| crystal | symmetry | system | method | CQ(¹⁷O) [MHz] | integrated spin magnetization in the atom's Voronoi volume [electrons] |
|---|---|---|---|---|---|
| rutile germania | P42/mnm, no. 136 | Al(Ge)-Al(Ge), charge -1, spin 1/2, about Cs symmetry, nucleus: O with 2 Ge at 1.86 to 1.87 Å and 1 Al at 1.87 Å, 2.65 Å from the atom with the most spin, mean of 2 alike | r2SCAN on HSE06 geometries | 5.85 | 0.038 |